| compound | space group | case | method | remark | result |
|---|---|---|---|---|---|
| NiCu2Al2 | R3m | tin substituting for aluminum (next to 6 Al and 6 Cu), 1 in 14 | hybrid DFT (HSE06) | - | near-Fermi-level density of states (DOS, window half-width ≈ 0.4 eV) 0.311 states/eV per atom |
| BaPt2 | Fd-3m | - | DFT (r2SCAN) | - | near-Fermi-level density of states (DOS, window half-width ≈ 0.4 eV) 0.437 states/eV per atom |
| Fe5CoNi4 | P4/m | - | hybrid DFT (HSE06) | - | calculated E_gap 0.00 eV |
| B20 NiSi | P213 | lead substituting for nickel, 25% Pb | WC | - | near-Fermi-level density of states (DOS, window half-width ≈ 0.4 eV) 0.508 states/eV per atom |
| KSrRhH6 | F-43m | (110) slab, 8.1 Å film | rev-vdW-DF2 | doubtful: it includes the strain energy of another functional's geometry | surface energy per unit area 0.52 J/m2 |
| HfSiC2 | P63mc | boron substituting for silicon (site 2 of 2), 1 in 12 | HSE12 | - | calculated max. energy gap near EF 1.561 eV; calculated E_LUMO − E_HOMO 1.561 eV; net spin magnetisation per cell 1 μ_B; maximum local spin moment 0.331 μ_B |
| LaAgGa2Al | I-4m2 | - | DFT (r2SCAN) | - | a-axis lattice constant 4.298 Å; unit cell dimension c 11.05 Å; mass per unit volume 6.720 g/cm³; mean distance to the closest neighbouring atom 2.707 Å; mean separation ⟨d⟩ between aluminum and its 4 closest neighbors 2.630 Å |
| Nb2TiVO8 | Imm2 | nitrogen substituting for oxygen (site 1 of 4), 1 in 24 | r2SCAN+rVV10 | - | near-Fermi-level density of states (DOS, window half-width ≈ 0.4 eV) 0.303 states/eV per atom; electron spin polarization in an energy window around EF 67.88 %; net spin magnetisation per cell 7.986 μ_B; maximum local spin moment 1.835 μ_B |